Simulation summary

HF attack on a SiH2(GeH3)-GeH3 cluster representing SiGe with Si–Ge bond rupture in aqueous medium, 1 M etchant, 4 more waters treated explicitly, associative channel
functional: LC-ωPBE-D3(BJ)/SMD//B3LYP-D4
remark: this method missed its lab check; a structure keeps a stray imaginary mode
Gibbs energy of the second intermediate relative to the separated reactants (with the bond broken and a new group on the center, 25 °C): 114.3 kJ/mol